Computed values

- VWS3Se [P3m1]: r2SCAN+D3(BJ) E$_{f}$ -0.98 eV/atom
- Zr2NbCo2 [Immm], +3.6% biaxial strain in the (001) plane, other dimensions held: GGA-PBEsol lowest optical-branch frequency at the BZ center (negative for an imaginary mode) 118.9 cm-1